Calculated properties

Si substituting for Ir at the coincidence interface of IrAl(110) with Ta-terminated WC-type TaN(0001), one solute atom per 1.14 nm², matched at 9:16 surface cells, rotated by 5.9°, TaN strained by -0.4% and -4.2%
functional: GGA-PBEsol
remark: not checked against measurements; an idealized interface, with no sites tried inside the TaN
solute segregation energy to the energetically preferred site from a substitutional site in bulk IrAl (negative if bound): -1.36 eV

diamond-cubic germanium in Fd-3m, S<sub>Ge</sub>-V<sub>Ge</sub> complex, in its lowest form at each charge
functional: HSE
lowest principal elastic dipole moment at charge -1 and E<sub>F</sub> = E<sub>v</sub> (positive sign: defect expands the lattice): -15.1 eV
elastic dipole tensor, middle principal component, q = -1, E<sub>F</sub> at VBM, positive if the defect expands the lattice: -6.3 eV
maximum principal elastic dipole, charge -1, E<sub>F</sub> − E<sub>VBM</sub> = 0 (positive for expansion): -1.3 eV

aqueous Ge-O scission with OH⁻ as the etching species (Ge(OGeH<sub>3</sub>)(OH)<sub>2</sub>-OGeH<sub>3</sub> cluster for GeO<sub>2</sub>), 3 further explicit waters, etchant at 1 mol/L, associative path
functional: PBE0-D3(BJ)/SMD//B3LYP-D4
remark: this method missed its lab check
ΔG<sub>RC</sub> relative to isolated reactants (T = 25 °C): -4.5 kJ/mol
ΔG at 25 °C from the separated reactants to the first transition state (Ge–O bond formation with hydrogen transfer): 32.1 kJ/mol
free energy of the adduct intermediate relative to the isolated reactants at 25 °C: -1.4 kJ/mol
Gibbs energy at 25 °C of the second transition state, where the germanium–oxygen bond breaks, referenced to infinitely separated reactants: 28.5 kJ/mol
G(product complex) − G(separated reactants) at 25 °C: -1.6 kJ/mol

three-step thermal ALD of Cu on the Cu(111) surface with sequential [CuI]3, NH<sub>3</sub> and H<sub>2</sub> exposures, doses: 10 Pa for 2 s then 100 Pa for 10 s then 100 Pa for 10 s, with 5 s purges
functional: a mean-field microkinetic model on rev-vdW-DF2 (worse than guessing on published processes)
remark: this model missed its lab check; growth may be false or begin too cold, as the functionals may put it too far downhill; no growth of Cu
net growth per cycle of copper at a deposition temperature of 200 °C: 0.011 atoms/nm²

GaN(0001) with three OH and one H<sub>2</sub>O per four outermost Ga atoms, one on each, Al atom (in C2H6Al; bonded to 2 C, and to 2 O of the surface) of the adsorbed product of the step O-H* + AlMe3 → O-AlMe2* + CH4, coverage 0.95 per nm²
functional: PBEsol ΔSCF on r2SCAN+rVV10 geometries
remark: its lab check passed, but had no case like this; the slab has an unscreened polarization field; the surface is metastable, as it has a lower form; the slab's own field lowers the top's lines by roughly 0.2 eV against the substrate's; its calibration, in a metal, may not carry over; the product may have lower forms
BE(Al 2p3/2) relative to E<sub>vac</sub> of the surface prior to adsorption (single-line experimental calibration): 78.12 eV

rhodium aluminide in Pm-3m, Sb<sub>Rh</sub>
functional: optB86b-vdW on r2SCAN geometries
remark: not checked against measurements; may not be converged with the cell's size
Sb impurity formation energy, referenced to bulk Sb and bulk Rh: 5.26 eV

c-diindium trioxide, N<sub>O</sub>-Sn<sub>In</sub> complex, in its lowest form at each charge
functional: r²SCAN
remark: the pair may not be bound; not checked against measurements
V<sub>rel</sub> (q = +2, E<sub>F</sub> = VBM): 2.0 Å^3
V<sub>rel</sub> (q = +2, E<sub>F</sub> = CBM): 12.8 Å^3
biaxial strain coefficient of the defect formation energy ((001) plane, tensile positive), lowest value over all orientations, charge state +2, Fermi energy at the valence-band edge: -108 meV/%
largest (most positive) strain derivative of the formation energy among defect orientations, (001) biaxial tension, charge state +2, Fermi level at the valence band maximum: 102 meV/%
lowest slope of formation energy vs. tensile strain among defect orientations, uniaxial stress along [110], charge +2, Fermi level at the valence band maximum: -56 meV/%
maximum strain derivative of the defect formation energy over orientations, uniaxial tension along [110], charge state +2, Fermi level at the VBM: 74 meV/%

iridium interstitial in amorphous GeSe, charge 0, mean over cells' lowest sites
functional: r²SCAN
remark: not checked against measurements; a learned potential made the glass; charge or spin leaves the guest in some cells; an electronic state is unsure
solution energy relative to bulk Ir: -0.65 eV
E<sub>sol</sub> (ref. free Ir atom): -7.75 eV